Crystal  Case  Method  Remark  Result
amorphous SiO$_{2}$ surface carrying 4.1 × 10¹⁴ OH/cm²  band of the O-H stretch of hydrogen-bonded OH bonded to Si (one mode per cell) at the reacting site before the step O-H* + O-Hf(NEtMe)3* → (O)2Hf(NEtMe)2* + HNEtMe (earlier: Hf(NEtMe)4 binds at O-H and loses NEtMe as HNEtMe), supercell cross-section 1.5 nm²  r²SCAN+rVV10  such values missed their lab check in r2SCAN+rVV10; one small patch, and a learned potential made the glass  harmonic vibrational wavenumber ν̃ 3093 cm^-1; harmonic frequency with H replaced by D 2265 cm^-1
H/Si(110) (H-capped everywhere but the reacting site)  band of the Si-H stretch of SiH bonded to three Si (3 modes per cell) at the reacting site before the step SiHCl3(g) → SiHCl2* + Cl* (at two bonded surface atoms (bare Si and bare Si)), supercell cross-section 1.3 nm²  rev-vdW-DF2  -  intensity-weighted band centre (harmonic) 2074 cm^-1